Simulation summary

With RPBE on rescaled rev-vdW-DF2 geometries, we obtain for Si-terminated ZrSi2(021) with subsurface interstitial O (axes c < a < b, the most weakly bound atom of an adsorbed layer of 4.9 O atoms/nm² (3 per cell), with the others left on the surface, most stable site up to 2.58 Å deep) (remark: the same calculation in rev-vdW-DF2 missed its lab check on pure metals) a relative energy (on-surface oxygen taken as zero) of 1.23 eV.
Calculations on subsurface interstitial O under the Si-terminated NbSi2(10-12) surface (the most weakly bound atom of an adsorbed layer of 9.8 O atoms/nm² (10 per cell), with the others left on the surface, most stable site 2.15 to 4.3 Å deep) with r2SCAN+rVV10 on rescaled rev-vdW-DF2 geometries (remark: the same calculation in rev-vdW-DF2 missed its lab check on pure metals; the layer reconstructs the surface, and other reconstructions may be lower; reference state: metastable, as a structure with one of the layer's atoms under the surface lies lower) yield a relative energy (on-surface oxygen taken as zero) of 2.75 eV.